Simulation summary

Task: estimate the hybrid DFT (HSE06) result for the (100) surface of Cu2FeSnS4 (I-42m) (5.4 Å film) (remark: not the ground state).
Answer: N(E) within ~0.2 eV of EF 0.085 states/eV per atom, degree of spin polarisation around EF 99.64 % and largest on-site spin moment 3.418 μ_B

Task: estimate the DFT (r2SCAN) result for rhombohedral CuInSi2O6 (R3).
Answer: unit-cell edge length a 4.802 Å and lattice parameter c 14.68 Å

Q: What does DFT (PBEsol) give for Al_As (q = 0) in trigonal ordered AlAs0.25Sb0.75 (P3m1) (periodic cell with 72 atoms) (remark: doubtful: the moment doesn't fit the electron count, so bands are partly filled on this k-mesh)?
A: The M_tot per cell is 1.215 μ_B and the largest on-site spin moment is 0.162 μ_B.

Q: What does DFT (r2SCAN) give for V_Al (q = 0) (6-fold site) in hexagonal Al2O3 (P6_3/mmc) (Al-rich environment, 40 atoms per supercell)?
A: The defect formation enthalpy ΔHf is 12.02 eV.

Task: estimate the HSEsol result for the (010) orthorhombic Rb2AgTaS4 surface (Fddd) (10.1 Å thick film) (remark: doubtful: it includes the strain energy of another functional's geometry).
Answer: surface energy γ 0.21 J m⁻²

Q: What does DFT (PBEsol) give for the (010) monoclinic ordered Sc0.25In0.5Ga0.25N surface (Cm) (6.4 Å thick film)?
A: The surface energy γ is 1.78 J m⁻².

Task: estimate the PBEsol+DMFT result for a neutral Pd-on-Ge antisite in PtPd4InGe (P4/mmm) (28-atom cell).
Answer: maximum long-time d-shell magnetic moment in the paramagnetic phase 0.101 μ_B and largest equal-time local magnetic moment of any d shell 0.725 μ_B

Q: What does MACE-MPA-0 (machine-learned potential) give for Hf4C3 (R-3m)?
A: The formation energy from the elements is -0.91 eV per atom.

Task: estimate the DFT (LDA) result for tetragonal CaRh2Ge2 (P4/nmm) (remark: doubtful: it includes the strain energy of another functional's geometry).
Answer: formation energy from the elements -0.77 eV per atom

Task: estimate the DFT (r2SCAN) result for BaIr4In6 (I-42m).
Answer: average volume per atom 22.5 Å³ per atom

Task: estimate the DFT (PBEsol) result for a neutral Hf vacancy in a sheet of HfTi2Te6 (36-atom cell).
Answer: computed energy gap between occupied and unoccupied states 0.000 eV

Task: estimate the DFT (PBEsol) result for Pb_In in monoclinic In2S2Se (C2/c) (on 1 of 12 sublattice sites).
Answer: N(E) within ~0.4 eV of EF 0.096 states/eV per atom

Task: estimate the DFT (PBEsol) result for a film, in (100) orientation, of Ca4GeS5 (slab thickness of about 9 Å, indexed in the ordered cell, Ca atoms nearest the surface replaced with Cd).
Answer: IP 5.13 eV

Q: What does BEEF-vdW give for triclinic GeCr2VSe4S2 (P1) (remark: doubtful: it includes the strain energy of another functional's geometry)?
A: The formation energy from the elements is -0.47 eV per atom.

Q: What does DFT (PBEsol) give for monoclinic NaTlS3 (Cm)?
A: The unit-cell edge length a is 8.643 Å, the b lattice parameter is 7.011 Å and the lattice parameter c is 4.284 Å.

Q: What does r2SCAN+D4 give for F_O (next to 6 Sr) in cubic ordered Sr0.75Ca0.25O (Pm-3m) (on 1 of 16 sublattice sites) (remark: doubtful)?
A: The substitutional energy is 0.82 eV.